DFT results

We ran r2SCAN ΔSCF on an In atom (neighbours O at 2.06, 2.10, 2.14, 2.17 and 2.19 Å; nearest metal Zn at 3.08 Å) in underdense amorphous InGaZnO4 of density 4.75 g/cm³ (defect-free, quenched sample 4) (remark: not checked against measurements; a learned potential made the glass) and found that its indium 3d core-level binding energy minus its mean value in the film without defects is -0.22 eV.

We ran r2SCAN on the H-vacancy pair (H_{i}–V_{O}) in alpha-aluminum(III) oxide (charge +1) (remark: such values missed their lab check, which had only other elements; the H fills the vacancy) and found that its Al 2p binding-energy shift from the defect-free crystal in the initial-state approximation (average of 2 atoms 1.9 Å from the defect center) is 0.65 eV and its Al 2p binding-energy shift from the defect-free crystal in the initial-state approximation (average of 2 atoms 2.1 Å from the defect center) is 0.62 eV.